Simulation summary

We ran PBEsol on the band of the skeletal bend at C bonded to three C and Hf (mixed with the skeletal bend at CH bonded to two C and Hf; one mode per cell) at the reacting site after the step O-H* + Hf(MeCp)2Me(OMe) → O-Hf(MeCp)2(OMe)* + CH4 on hydroxylated α-Al2O3(0001) slab bearing 15.3 bridging OH per square nanometer of surface (1.4 nm² per periodic cell) (remark: such values missed their lab check in r2SCAN+rVV10; the product may have lower forms) and found that its harmonic frequency is 610 1/cm.

When the band of the O-H stretch of OH bonded to two Hf (one mode per cell) at the reacting site before the step O-H* + SiMe3(NMe2) → O-SiMe3* + HNMe2 on OH-terminated monoclinic HfO2(001) (7.6 bridging OH nm⁻²) (1.1 nm² per periodic cell) is calculated with PBEsol (remark: such values missed their lab check in r2SCAN+rVV10), the harmonic frequency is 3712 1/cm.

When the band of the rock of SiH3 bonded to Si (mixed with the antisymmetric Si-C stretch of C bonded to four Si; rock of SiH2 bonded to C and Si; the higher in wavenumber of 2 such; one mode per cell) at the reacting site after the step Si2H6(g) → Si2H5* + H* (at the two atoms of one dimer (bare Si and bare C)) on clean, 2×1-reconstructed (001) face of silicon (2.4 nm² per periodic cell) is calculated with PBEsol (remark: the product may have lower forms; less sure, as it couples to atoms that were held), the harmonic frequency is 508 1/cm.

We ran rev-vdW-DF2 on the band of the antisymmetric N-H stretch of hydrogen-bonded NH2 bonded to Si (one mode per cell) at the reacting site after the step Mo(CO)6 → Mo(CO)5* + CO on β-phase Si3N4 (0001) surface with areal densities of 6.0 NH2/nm² and 6.0 NH/nm² (1.5 nm² per periodic cell) (remark: such values missed their lab check in r2SCAN+rVV10; the product may have lower forms) and found that its harmonic frequency is 3500 1/cm.

We ran PBEsol at r²SCAN's lattice on the complex formed by B substituting for Si and a Cu interstitial defect (B_Si–Cu_i) in quartz (SiO2) (P3_221, #154) (charge 0, C1 symmetry, local vibrational mode: the 2nd highest of 4, in a phonon gap) (remark: its lab check passed, but had no case like this) and found that its harmonic vibrational frequency is 933 1/cm.

When the complex formed by a Zn-site vacancy and a H interstitial defect (V_Zn–H_i) in InGaZnO4 (P2/m, #10) (Ga and Zn ordered in rows, charge -1, Cs symmetry, local vibrational mode: the 3rd highest of 3, a bend or wag of H across its bond to O) is calculated with PBEsol at r²SCAN's lattice, the harmonic vibrational frequency is 720 1/cm.

We ran r²SCAN+rVV10 on the band of the antisymmetric deformation of CH3 bonded to Ru and Si (the lower in wavenumber of 2 such; 2 modes per cell) at the reacting site before the step Cl* + SiMe3* → SiMe3Cl (earlier: SiMe3Cl dissociates at its bond to Cl) on bare Ru(0001) (1.0 nm² cell) (remark: such values missed their lab check in r2SCAN+rVV10) and found that its intensity-weighted mean harmonic frequency is 1328 1/cm and its harmonic band position after H → D exchange is 954 1/cm.

When the band of the C-H stretch of CH bonded to two C and Cu (one mode per cell) at the reacting site after the step aniline → NHPh* + H* (aniline dissociates at a bond to H) on bare Cu(111) (0.9 nm² cell) is calculated with rev-vdW-DF2 (remark: such values missed their lab check in r2SCAN+rVV10; the product may have lower forms), the harmonic frequency is 3023 1/cm.

When the complex formed by a Si-on-Hf antisite defect and a H interstitial defect (Si_Hf–H_i) in hafnon (HfSiO4) (charge -1, C1 symmetry, local vibrational mode: the highest of 4, mainly a stretch of Si-H) is calculated with RPBE at r²SCAN's lattice, the harmonic vibrational frequency is 2666 1/cm.

We ran ωB97X-D3(BJ) on gaseous RhS2⁻ (singlet, anion of: rhodium disulfide) (remark: a ground state's spin is unsure; lacks the spin-orbit correction) and found that its harmonic frequency 1 of 3 (lowest to highest) is 105 1/cm, its harmonic frequency 2 of 3 (lowest to highest) is 484 1/cm and its harmonic frequency 3 of 3 (lowest to highest) is 514 1/cm.

We ran ωB97X-D3(BJ) on gaseous HfCl2Br⁻ (singlet, anion of: bromodichlorohafnium) and found that its harmonic frequency 1 of 6 (lowest to highest) is 37 1/cm, its harmonic frequency 2 of 6 (lowest to highest) is 52 1/cm, its harmonic frequency 3 of 6 (lowest to highest) is 67 1/cm, its harmonic frequency 4 of 6 (lowest to highest) is 220 1/cm, its harmonic frequency 5 of 6 (lowest to highest) is 324 1/cm and its harmonic frequency 6 of 6 (lowest to highest) is 329 1/cm.

We ran r²SCAN+rVV10 on the band of the O-H stretch of OH bonded to two Zr (the lower in wavenumber of 2 such; one mode per cell) at the reacting site after the step O-H* + HfCl4 → O-HfCl3* + HCl on hydroxylated monoclinic ZrO2(-111), with 4.5 bridging OH per nm² (1.3 nm² cell) (remark: such values missed their lab check in r2SCAN+rVV10; the product may have lower forms) and found that its harmonic frequency is 3711 1/cm, its anharmonic frequency (Morse estimate) is 3520 1/cm and its harmonic band position after H → D exchange is 2701 1/cm.

When the band of the Al-N stretch of NH2 bonded to Al (mixed with the motion of the slab's own bonds; wag of NH2 bonded to Al; the lower in wavenumber of 2 such; 11 modes per cell) on AlN(0001) surface with 75% of the surface Al sites terminated by NH2 and 25% by NH3 (1.0 nm² per periodic cell) is calculated with rev-vdW-DF2 (remark: the slab has an unscreened polarization field), the intensity-weighted mean harmonic frequency is 637 1/cm.

When the complex formed by Sc substituting for Ga and a H interstitial defect (Sc_Ga–H_i) in wurtzite GaN (P6_3mc, #186) (charge -1, Cs symmetry, local vibrational mode: the 2nd highest of 4) is calculated with RPBE at r²SCAN's lattice, the harmonic vibrational frequency is 1336 1/cm.

When gaseous ScFCl2⁺ (doublet, cation of: dichlorofluoroscandium) is calculated with ωB97X-D3(BJ), the harmonic frequency 1 of 6 (lowest to highest) is 92 1/cm, the harmonic frequency 2 of 6 (lowest to highest) is 102 1/cm, the harmonic frequency 3 of 6 (lowest to highest) is 216 1/cm, the harmonic frequency 4 of 6 (lowest to highest) is 306 1/cm, the harmonic frequency 5 of 6 (lowest to highest) is 435 1/cm and the harmonic frequency 6 of 6 (lowest to highest) is 799 1/cm.

We ran ωB97X-D3(BJ) on gaseous ZnHF⁻ (doublet, anion of: fluorohydridozinc) and found that its harmonic frequency 1 of 3 (lowest to highest) is 407 1/cm, its harmonic frequency 2 of 3 (lowest to highest) is 476 1/cm and its harmonic frequency 3 of 3 (lowest to highest) is 1477 1/cm.